DFT results

1. P21/c ZrO2(110) on P42/mnm GeO2(100): r²SCAN+rVV10 interfacial work of separation 0.95 J/m^2, minimum atom–atom distance between film and substrate 1.82 Å, interfacial dipole -1.88 eV
2. CoPt(001) [P4/mmm] on top of NaRhO₂(101̄4) [R3̄m]: r²SCAN+rVV10 (remark: this method failed a lab check: work of separation) interfacial work of separation 2.34 J/m^2
3. P63/mmc MoSe2(0001) on Fd-3m MgAl2O4(111): r²SCAN+rVV10 interfacial work of separation 0.77 J/m^2, minimum atom–atom distance between film and substrate 2.43 Å, interfacial dipole 0.61 eV
4. GeTe(111) [Fm3̄m] on top of BaSnF₆(112̄0) [R3̄]: r²SCAN+rVV10 interfacial work of separation 0.21 J/m^2, minimum atom–atom distance between film and substrate 2.78 Å, interfacial dipole 0.01 eV
5. BiTaO₄(010) [Pnna] on top of BiO₂(100) [C2/c]: r²SCAN+rVV10 interfacial work of separation 1.76 J/m^2, minimum atom–atom distance between film and substrate 2.15 Å, interfacial dipole -0.04 eV
6. ZnSnSb₂(110) [I4̄2d] on top of CdSe(110) [F4̄3m]: r²SCAN+rVV10 interfacial work of separation 1.05 J/m^2, d_min across the interface 2.46 Å, interfacial dipole -0.24 eV
7. LaScO₃(100) [Pnma] on top of BaTiO₃(110) [P4mm]: r²SCAN+rVV10 interfacial work of separation 2.82 J/m^2, minimum atom–atom distance between film and substrate 1.96 Å, interfacial dipole -0.14 eV
8. P63/mmc Sr(0001) on I4/mmm Bi2O2Se(103): r²SCAN+rVV10 (remark: this method failed a lab check: work of separation) interfacial work of separation 1.85 J/m^2